beta-Si3N4 (P63/m), Al on Si's site, charge -1, Cs symmetry; PBEsol at r2SCAN's lattice; average distance between the defect Al atom and 4 neighboring N atoms: 1.829 Å